DFT results

When RuNiGaAl (Pmmm, #47) is calculated with optB86b-vdW, the density of states within about 0.2 eV of the Fermi energy is 0.323 states/eV per atom, the mean Fermi speed is 5.094 10⁵ m/s, the orientationally averaged unscreened plasma frequency is 4.770 eV and the ρ × λ (directional average) is 15.02 10⁻¹⁶ Ω m².
We ran PBEsol on Ta2CoAl3 (R-3m) (at 7.5 GPa) and found that its density of states within about 0.2 eV of the Fermi energy is 0.755 states/eV per atom, its orientationally averaged unscreened plasma frequency is 3.743 eV, its Drude ħω_p (ab-plane component) is 3.690 eV, its ρ × λ (directional average) is 12.22 10⁻¹⁶ Ω m², its ab-plane ρ × λ is 12.90 10⁻¹⁶ Ω m² and its ρ<sub>0λ</sub> along c is 11.05 10⁻¹⁶ Ω m².
We ran optB86b-vdW on Pt<sub>4</sub>TeS<sub>3</sub> (Pm, #6) and found that its density of states within about 0.2 eV of the Fermi energy is 0.466 states/eV per atom.
We ran PBEsol on LaMg6Al2 (P4/mmm) and found that its density of states within about 0.2 eV of the Fermi energy is 0.412 states/eV per atom.
We ran r²SCAN+SOC on rutile VO2 (P42/mnm) (+1.5% biaxial strain in the (110) plane) and found that its density of states within about 0.2 eV of the Fermi energy is 0.483 states/eV per atom, its largest local spin magnetic moment μ<sub>spin</sub> is 1.164 μB and its maximum absolute local orbital moment is 0.024 μB.
When Ti<sub>2</sub>TaAl<sub>3</sub> (Cmmm, #65) is calculated with HSE06, the density of states within about 0.2 eV of the Fermi energy is 0.480 states/eV per atom.
We ran PBEsol on AuSbSe2 (R-3m) (on the lattice of InSbSe2) and found that its density of states within about 0.2 eV of the Fermi energy is 0.346 states/eV per atom and its mean Fermi speed is 7.007 10⁵ m/s.
We ran r²SCAN on Ag2Cu (I4/mmm) and found that its density of states within about 0.2 eV of the Fermi energy is 0.275 states/eV per atom, its mean Fermi speed is 10.94 10⁵ m/s, its orientationally averaged unscreened plasma frequency is 8.850 eV, its Drude ħω_p (ab-plane component) is 8.829 eV, its ω<sub>p</sub> ∥ c is 8.893 eV and its ρ × λ (directional average) is 8.330 10⁻¹⁶ Ω m².